DFT-PBEsol gives W<sub>3</sub>TeO<sub>12</sub> (Pmmm, #47) a theoretical band gap of 1.1 eV.